Calculations on triclinic GeTe2Se2S6O18F6 [P-1, no. 2] with HSE06+D3 yield a cell volume per atom of 16.5 Å3/atom.
With r2SCAN+rVV10, we obtain for tetragonal Hf2Pt2InSb [I-42d, no. 122] a cell volume per atom of 21.1 Å3/atom.